Computed values

hydroxylated α-Al2O3(0001), with 15.3 bridging OH per nm², C atom (in C5HF6O2, which has no bond to the surface; bonded to O and 2 C; one of 2 alike) of reacted hexafluoroacetylacetone (enol) (split into C5HF6O2 (with no bond to the surface) and H (on O)), coverage 0.73 per nm² by PBEsol ΔSCF on r2SCAN+rVV10 geometries (remark: its lab check passed, but had no case like this; other products may be lower; less sure, as electrons probably drifted into a level that the hole pulls down) -> C 1s XPS binding energy referred to the vacuum level of the surface before adsorption and calibrated to a single measured peak 291.52 eV
gas-phase proton-transfer reaction SiHCl$_3$ + N$_2$H$_4$ → SiHCl$_2$NHNH$_2$ + HCl by transition-state theory with Eckart tunneling on CCSD(T)//ωB97X-D3(BJ) (remark: the same calculation in ωB97M-V missed its lab check on rates) -> log₁₀ of the second-order rate constant (cm³ molecule⁻¹ s⁻¹) in the infinite-pressure limit at 100 °C -20.6, log₁₀ of the second-order rate constant (cm³ molecule⁻¹ s⁻¹) in the infinite-pressure limit at 200 °C -19.3, log₁₀ of the second-order rate constant (cm³ molecule⁻¹ s⁻¹) in the infinite-pressure limit at 300 °C -18.4, log₁₀ of the second-order rate constant (cm³ molecule⁻¹ s⁻¹) in the infinite-pressure limit at 400 °C -17.8
Cu (copper), Pt–vacancy pair moving on the Cu sublattice, path: the lowest for long-range travel by r²SCAN (remark: the same calculation in PBEsol missed its lab check) -> volume of migration, defined as +∂E$_m$/∂p 0.8 Å3, rate of change of the diffusion barrier with equibiaxial tensile strain in the (111) plane, lowest value over orientations -28 meV/%, biaxial strain sensitivity of the activation energy for migration, (111) plane, tension positive, signed maximum over orientations 6 meV/%, min. dE_m/dε over orientations (uniaxial stress ∥ [100], tensile ε > 0) -71 meV/%, largest (most positive) strain coefficient of the migration energy among orientations, under uniaxial tension along [100] 34 meV/%
aqueous species Mn(NH$_3$)$_2$(OH)(H$_2$O)$_2$⁺, trigonal bipyramidal, sextet by B3LYP-D4/C-PCM with no outer waters -> highest ν$_{harm}$ 3836 1/cm